compound; symmetry; case; method; remark; result
CaAgGa4; C2/m; (110) facet, t_film = 10.2 Å; r²SCAN; -; "mean distance to the nearest neighbour 2.658 Å; distance between the film's outermost nuclei 9.151 Å; shortest distance between two atoms 2.551 Å"
EuIrSn2; Cmcm; (001) facet, t_film = 11.2 Å; GGA-PBEsol; -; "mean distance to the nearest neighbour 2.774 Å; distance between the film's outermost nuclei 10.32 Å; shortest distance between two atoms 2.672 Å"
Zr2TaFe; P4mm; (110) facet, t_film = 6.6 Å; r²SCAN; -; "mean distance to the nearest neighbour 2.687 Å; distance between the film's outermost nuclei 4.522 Å; shortest distance between two atoms 2.485 Å"
TaCo; P63/mmc; (10-10) surface, 12.9 Å film; r²SCAN; -; "mean distance to the nearest neighbour 2.461 Å; distance between the film's outermost nuclei 11.55 Å; shortest distance between two atoms 2.141 Å"
Nb6FeAs2; P-62m; (10-10) facet, t_film = 18.3 Å; r²SCAN; -; "mean distance to the nearest neighbour 2.578 Å; distance between the film's outermost nuclei 16.51 Å; shortest distance between two atoms 2.352 Å"
PoGa2Se4; I4/m; (100) facet, t_film = 7.5 Å; r²SCAN; -; "mean distance to the nearest neighbour 2.445 Å; distance between the film's outermost nuclei 6.685 Å; shortest distance between two atoms 2.357 Å"
MnB4; -; (010) film, about 11 Å thick, with Al for the outermost B; GGA-PBEsol; -; "mean distance to the nearest neighbour 1.809 Å; height between the outermost atoms 11.17 Å; distance from a replaced site to the nearest atom of the rest of the film 2.102 Å"
Ru4CuAl5; -; film, in (110) orientation,, ~9 Å thick ({310} of the parent cubic lattice), outermost Ru replaced by Ir; GGA-PBEsol; -; "mean distance to the nearest neighbour 2.492 Å; height between the outermost atoms 8.100 Å; distance from a replaced site to the nearest atom of the rest of the film 2.481 Å"
Ag8Sb; I4/mmm; (100) facet, t_film = 13.0 Å; r²SCAN; -; "mean distance to the nearest neighbour 2.834 Å; distance between the film's outermost nuclei 11.46 Å; shortest distance between two atoms 2.763 Å"
Ga4S4TeSe; Imm2; -; HSE; doubtful: two programs disagree under PBEsol; mean distance to the nearest neighbour 2.326 Å
ScZr2In3; Cmmm; (100) facet, t_film = 13.2 Å; r²SCAN; -; "mean distance to the nearest neighbour 3.091 Å; distance between the film's outermost nuclei 11.30 Å; shortest distance between two atoms 3.073 Å"
V2Co2Au; P4/mbm; (100) facet, t_film = 6.8 Å; GGA-PBEsol; -; "mean distance to the nearest neighbour 2.413 Å; distance between the film's outermost nuclei 5.318 Å; shortest distance between two atoms 2.325 Å"